Simulation summary

## Au5Pd5Mg2 (space group C2/m)
r²SCAN results
formation energy per atom: -0.40 eV per atom